formula	case	method	remark	result
gaseous BMeF2	name: difluoro(methyl)borane	G0W0@ωB97X-D3(BJ)//ωB97X-D3(BJ)	not checked against measurements	ionisation energy of occupied level 9, counted from the highest, degenerate levels grouped 23.7 eV; ionisation energy of occupied level 10, counted from the highest, degenerate levels grouped 37.8 eV; ionisation energy of occupied level 11, counted from the highest, degenerate levels grouped 38.7 eV
gaseous CHFClBr	name: bromochlorofluoromethane	G0W0@ωB97X-D3(BJ)//ωB97X-D3(BJ)	not checked against measurements	ionisation energy of occupied level 9, counted from the highest, degenerate levels grouped 22.2 eV; ionisation energy of occupied level 10, counted from the highest, degenerate levels grouped 25.6 eV; ionisation energy of occupied level 11, counted from the highest, degenerate levels grouped 27.7 eV; ionisation energy of occupied level 12, counted from the highest, degenerate levels grouped 39.1 eV